DFT results

crystal & system & method & remark & result \\
\hline
amorphous SiO2 with 4.1 OH per nm² & reaction O-H* + MoCl5 → O-MoCl4* + HCl at a full inhibitor layer of trimethoxy(phenyl)silane (bound by SiPh(OMe)3 + H* → SiC8H11O2* + CH4O; 2.1 per nm²), 1.45 nm² cell, gas at 10 Pa & transition-state theory on optB88-vdW//r²SCAN+rVV10 & not checked against measurements; an unconfirmed saddle; one patch of a glass that a learned potential made; the slab has a lower form; with estimated vibrations & activation energy for reaction out of the adsorbed state from the Arrhenius equation at 400 °C 0.81 eV; log10 of the rate constant from the adsorbed state in s⁻¹ at 400 °C 5.7; log10 of the reaction probability per impingement at T = 400 °C -5.5 \\
Ru (0001), bare & reaction MoCl5 → MoCl4* + Cl* at a full inhibitor layer of butanethiol (bound by BuSH → C4H9S* + ½ H2; 5.7 per nm²), 1.57 nm² supercell, gas pressure 10 Pa & transition-state theory on r²SCAN+rVV10 & not checked against measurements; each molecule is taken to wait as the bound ion; from a constrained structure, not a true saddle; the adsorbed precursor is ionized, so this holds only at about one per cell; the inhibitors move aside, over an unknown barrier; the top may be a constrained point on the way into the layer; with estimated vibrations & activation energy for reaction out of the adsorbed state from the Arrhenius equation at 400 °C 1.98 eV; lg(A/s⁻¹) for the forward reaction of the adsorbed reactant, T = 400 °C 12.4; log10 of the rate constant from the adsorbed state in s⁻¹ at 400 °C -2.4 \\